Crystal	Space group	System	Method	Remark	Result
tetragonal Cu2HgSiTe4	I-4	-	PBE	doubtful: the gap is so narrow that the bands may be crossed or inverted	calculated min. direct gap 0.035 eV
cubic perovskite barium titanium oxide	-	+3% biaxial strain in the (001) plane, other dimensions held	PBE	-	mean nearest-neighbour distance 2.213 angstrom; shortest bond length from O to its first coordination sphere 2.014 angstrom; d_max from O to its first coordination shell 2.074 angstrom
GaAlNSb	P3m1	-	HSE06	-	calculated energy band gap 0.0 eV
tetragonal Pb4AlRuTa2O12	I4/mmm	-	optB86b-vdW	doubtful: it includes the strain energy of another functional's geometry	enthalpy of formation -2.2 eV per atom
monoclinic InGa5Se4S2	Cm	+3.6% biaxial strain in the (100) plane, other dimensions held	PBE+D3(BJ)	-	harmonic mean of the directional hole effective masses 0.224 m0; energy relative to the unstrained structure 15.10 meV atom⁻¹; mean in-plane stress σ_∥ (positive = tensile) 2.613 GPa
hexagonal InVP2Br2	P-6m2	-	r²SCAN+rVV10	-	electronic density of states near the Fermi level (within about 0.2 eV) 0.545 states/eV per atom
tetragonal Sc2GaN3	I4/mmm	on the lattice of Sc2InN3	PET-OMAD-S (machine-learned potential)	-	arithmetic mean of the Voigt and Reuss shear moduli 106.5 GPa; polycrystalline Young's modulus (Hill) 252.8 GPa; C11 319.8 GPa; C12 -1.30 GPa; C13 98.05 GPa; C33 187.9 GPa
Al5Sb4Bi	I-4m2	-	PET-OMAD-S (machine-learned potential)	-	arithmetic mean of the Voigt and Reuss shear moduli 28.15 GPa; polycrystalline Young's modulus (Hill) 70.99 GPa; C11 92.39 GPa; C12 19.55 GPa; C13 36.84 GPa; C33 74.54 GPa